Computed values

We ran HSE06 on r²SCAN geometries on an O atom (bonded to 3 Ga; 3.10 Å from the defect) at interstitial H (charge -1; as H on metal; nearest metals Ga at 1.8 Å, In at 2.0 Å, Ga at 2.9 Å, In at 2.9 Å and In at 3.0 Å) in a-InGaZnO4 (remark: such values missed their lab check; a learned potential made the glass; usually not the lowest form at this charge) and found that its ¹⁷O quadrupole coupling constant (C_Q) is 3.79 MHz.